Y$_2$FeAl$_4$Ge$_2$ (I4/mmm, tetragonal) was studied in SevenNet-0 (machine-learned potential), where its Hill shear modulus equals 30.24 GPa, its Hill-averaged Young's modulus equals 81.29 GPa, its C$_{11}$ equals 132.0 GPa, its C$_{12}$ equals 68.10 GPa, its C$_{13}$ equals 63.30 GPa and its C$_{33}$ equals 129.2 GPa. KAuCl4 (C2/c) was studied in DFT-r2SCAN, where its calculated band gap equals 2.1 eV. Within B1WC, LiNbO3-type ZnTiO3 (R3c) is found to have a calculated band gap of 4.4 eV. As measured, ZnTiO3 (R-3) has a band gap of 3.1 eV. In$_2$Cu$_3$ (R$\bar{3}$m, rhombohedral) was studied in DFT-r2SCAN, where its volume per atom equals 17 A^3/atom. Within DFT-r2SCAN, Ba$_3$FeSb$_2$O$_6$ (P$\bar{3}$m1, trigonal) is found to have an a of 5.835 Å, a c of 6.950 Å, a volumetric mass density of 6.542 g/cm³ and a mean nearest-neighbour distance of 2.236 Å. BiMoN$_2$ (R$\bar{3}$m, rhombohedral) was studied in DFT-r2SCAN, where its DOS near E$_F$ (about ±0.2 eV) equals 0.785 states/eV per atom and its Fermi velocity averaged over the Fermi surface equals 3.818 10⁵ m/s. Within PET-OMAD-S (machine-learned potential), ZnCd$_3$Ta$_2$Pd$_{18}$ (I4mm, tetragonal) is found to have a volume per atom of 15 A^3/atom. Within r²SCAN+rVV10, NbSnPt2S8 (C2/m) is found to have an a of 22.82 Å, a cell parameter along the b axis of 3.535 Å, a c of 6.279 Å, a volumetric mass density of 5.841 g/cm³, a mean nearest-neighbour distance of 2.440 Å and a lattice parameter β (conventional cell) of 105.5 deg.